Calculated properties

r2SCAN and HSE06 predicts that copper fluorosilicate (P-1, #2) has an electronic permittivity of 2.12, an ionic permittivity of 3.18, a refractive index of 1.45, a birefringence of 0.047, a reflectance below the gap of 0.034 and an electronic polarisability of 5.65 Å³ per formula unit.

hybrid DFT (HSE06) gives Ca2Al2O5 (Fmmm) an electronic permittivity of 3.09, a refractive index of 1.76, a birefringence of 0.022, a reflectance below the gap of 0.075 and an electronic polarisability of 10.0 Å³ per formula unit.

hybrid DFT (HSE06) predicts that SnSr$_{5}$Se$_{6}$ (C2/m, #12) has an electronic permittivity of 5.63, a refractive index of 2.37, a birefringence of 0.004, a reflectance below the gap of 0.166 and an electronic polarisability of 52.1 Å³ per formula unit.

r2SCAN and HSE06 predicts that CuAgF$_{3}$ (C2/c, #15) has an electronic permittivity of 2.79, an ionic permittivity of 4.98, a refractive index of 1.67, a birefringence of 0.058, a reflectance below the gap of 0.063 and an electronic polarisability of 5.56 Å³ per formula unit.

DFT (r2SCAN) predicts that NaKSi$_{2}$O$_{5}$ (P2$_{1}$/c, #14) has an electronic permittivity of 2.40, an ionic permittivity of 3.92, a refractive index of 1.55, a birefringence of 0.008, a reflectance below the gap of 0.046 and an electronic polarisability of 9.24 Å³ per formula unit.

hybrid DFT (HSE06) predicts that Al$_{2}$InF$_{9}$ (P321, #150) has an electronic permittivity of 1.98, a refractive index of 1.41, a birefringence of 0.016, a reflectance below the gap of 0.029 and an electronic polarisability of 8.62 Å³ per formula unit.

hybrid DFT (HSE06) predicts that Zn$_{4}$CdS$_{5}$ (P3m1, #156) has an electronic permittivity of 5.14, a refractive index of 2.27, a birefringence of 0.041, a reflectance below the gap of 0.150 and an electronic polarisability of 28.6 Å³ per formula unit. Experiment gives Cd0.2Zn0.8S (alloy) an electronic permittivity of 5.1 (infrared reflection).

hybrid DFT (HSE06) gives GeTaP$_{3}$O$_{12}$ (R3c, #161) an electronic permittivity of 2.82, a refractive index of 1.68, a birefringence of 0.029, a reflectance below the gap of 0.064 and an electronic polarisability of 20.3 Å³ per formula unit.